Calculated properties

PET-OMat, anharmonic (SCPH), static frequency at 300 K (on a structure that the potential relaxed and DFT didn't) run on rhombohedral CsYV2O7 [R3m], temperature: 300 finished: static SCPH frequency of the lowest zone-center optical mode at 300 K using an MLIP = 44 cm⁻¹
PET-MAD, anharmonic (SCPH), static frequency at 300 K, on a structure that the potential relaxed and DFT didn't run on cubic Li3PS4 (lithium thiophosphate) [P-43m], temperature: 300 finished: static SCPH frequency of the lowest zone-center optical mode at 300 K using an MLIP = 91 cm⁻¹
PET-MAD, anharmonic (SCPH), static frequency at 300 K, on a structure that the potential relaxed and DFT didn't run on cubic Pb2La2O7 [Fd-3m], temperature: 300 finished: static SCPH frequency of the lowest zone-center optical mode at 300 K using an MLIP = 73 cm⁻¹
PET-OMat, anharmonic (SCPH), static frequency at 300 K, on a structure that the potential relaxed and DFT didn't run on tetragonal KCu3O4 [P4/mmm], temperature: 300 finished: static SCPH frequency of the lowest zone-center optical mode at 300 K using an MLIP = 91 cm⁻¹